- CrAu5 (space group C2/m), +1% uniaxial strain along [001]: DFT-PBEsol lattice parameter a 4.981 Å, lattice constant b 8.506 Å, c lattice constant 5.011 Å, ρ 17.25 g/cc, avg. NN distance rNN 2.814 Å, minimum first-shell coordination distance d_min of Au 2.780 Å
- AgCu2S8Ti3 (space group R-3m, no. 166): DFT-r2SCAN lattice parameter a 7.059 Å, c lattice constant 17.83 Å, ρ 4.112 g/cc, avg. NN distance rNN 2.321 Å
- ScNbO4 (space group P-4m2): DFT-r2SCAN lattice parameter a 3.496 Å, c lattice constant 5.200 Å, ρ 5.275 g/cc, avg. NN distance rNN 2.010 Å, smallest separation between any niobium atom and another atom 1.971 Å
- Sr3Zn (space group P4/mmm, no. 123), biaxial ε∥ = +1%, (001) plane: DFT-r2SCAN lattice parameter a 4.042 Å, c lattice constant 10.35 Å, ρ 3.223 g/cc, avg. NN distance rNN 3.560 Å, minimum first-shell coordination distance d_min of Zn 3.400 Å, d_max from Zn to its first coordination shell 3.400 Å
- CuGa2MnPd4 (space group P4/mmm, no. 123): DFT-PBEsol lattice parameter a 4.426 Å, c lattice constant 5.656 Å, ρ 10.25 g/cc, avg. NN distance rNN 2.625 Å, minimum first-shell coordination distance d_min of Mn 2.627 Å, d_max from Mn to its first coordination shell 3.130 Å
- Ga8P7Sb (space group I-42m, no. 121), biaxial ε∥ = -0.8%, (001) plane: DFT-HSE06 lattice parameter a 5.496 Å, c lattice constant 22.30 Å, ρ 4.420 g/cc, avg. NN distance rNN 2.376 Å, minimum first-shell coordination distance d_min of Sb 2.556 Å, d_max from Sb to its first coordination shell 2.556 Å
- Bi2SSb2Te5 (space group P2/m, no. 10), biaxial ε∥ = +1.5%, (001) plane: HSE06+D3 lattice parameter a 7.468 Å, lattice constant b 4.317 Å, c lattice constant 10.33 Å, ρ 6.841 g/cc, avg. NN distance rNN 3.007 Å, minimum first-shell coordination distance d_min of Bi 3.036 Å
- Ga8HfMn3 (space group P3m1, no. 156), 3 GPa: DFT-r2SCAN lattice parameter a 5.154 Å, c lattice constant 8.173 Å, ρ 7.958 g/cc, avg. NN distance rNN 2.634 Å, minimum first-shell coordination distance d_min of Mn 2.905 Å, d_max from Mn to its first coordination shell 3.190 Å
- CdPb3Sn2Te6 (space group C2/m, no. 12): DFT-HSE06 lattice parameter a 19.69 Å, lattice constant b 4.520 Å, c lattice constant 9.042 Å, ρ 7.378 g/cc, avg. NN distance rNN 3.141 Å, conventional unit cell angle β 103.7 °
- Al3GaO4 (space group C2), +2% biaxial strain in the (001) plane: DFT-HSE06 lattice parameter a 5.095 Å, lattice constant b 8.456 Å, c lattice constant 4.990 Å, ρ 3.345 g/cc, avg. NN distance rNN 1.899 Å, minimum first-shell coordination distance d_min of Al 1.857 Å
- Ag3Cu4Pt (space group Pmm2, no. 25), biaxial ε∥ = -0.75%, (010) plane: DFT-r2SCAN lattice parameter a 3.820 Å, lattice constant b 4.010 Å, c lattice constant 7.368 Å, ρ 11.37 g/cc, avg. NN distance rNN 2.609 Å, minimum first-shell coordination distance d_min of Pt 2.595 Å
- VCr2B4 (space group Immm): DFT-r2SCAN lattice parameter a 2.940 Å, lattice constant b 2.940 Å, c lattice constant 13.00 Å, ρ 5.860 g/cc, avg. NN distance rNN 1.931 Å
- HfNi3P4PdTi2 (space group Pm, no. 6), 4 GPa: DFT-r2SCAN lattice parameter a 6.100 Å, lattice constant b 3.596 Å, c lattice constant 6.941 Å, ρ 7.423 g/cc, avg. NN distance rNN 2.323 Å, minimum first-shell coordination distance d_min of Ni 2.211 Å
- Fe2Si (space group P4/mmm, no. 123), FM state: DFT-PBEsol lattice parameter a 2.770 Å, c lattice constant 8.175 Å, ρ 7.403 g/cc, avg. NN distance rNN 2.370 Å; vs expt.: Fe2Si (phase not stated): density = 7 g/cm³
- Ba3Bi2O7 (space group I4/mmm, no. 139): DFT-r2SCAN lattice parameter a 4.378 Å, c lattice constant 22.18 Å, ρ 7.357 g/cc, avg. NN distance rNN 2.328 Å
- FeIr2Nb (space group P4/mmm, no. 123): DFT-PBEsol lattice parameter a 3.830 Å, c lattice constant 3.771 Å, ρ 16.00 g/cc, avg. NN distance rNN 2.688 Å